First-principles data

- low-density non-crystalline InGaZnO4 (mass density 5.53 g/cm³), Ga atom (bonded to 4 O at 1.81 to 1.87 Å), undefected host, quenched structure no. 4: HSE06 on r2SCAN geometries (remark: such values missed their lab check; a learned potential made the glass) quadrupole coupling C_Q of ⁷¹Ga 19.9 MHz